Compound; Case; Method; Net number of unpaired spins (1.8 Å apart); Net number of unpaired spins (2.2 Å apart)
an isolated pair of neutral Ca and Fe atoms; lowest electronic state found, spin-unrestricted; scalar-relativistic r2SCAN; 2; 4